Computed values

Within GGA-PBEsol, HgZnSn₂Sb₄ (mercury zinc tin antimonide) in I4̄ is found to have a K_0 of 45 GPa.
Mg₂Cd₃S₄Se(112̄0) in R3m (8.2 Å thick film) was studied in LDA, where its IP equals 6.05 eV.
A neutral missing Ir atom (VIr) (site 1 of 2) in intermetallic CrIr₂Rh in I4̄m2 (32-atom supercell, referenced to the pure elements) was studied in SCAN+rVV10 (remark: doubtful: it includes the strain energy of another functional's geometry), where its formation enthalpy equals 2.78 eV.
A neutral missing C atom (VC) in Zr₄InC₂Se in P6̄m2 (cell size N_atoms = 32) was studied in HSE, where its density of states within about 0.4 eV of the Fermi energy equals 0.285 states/eV per atom.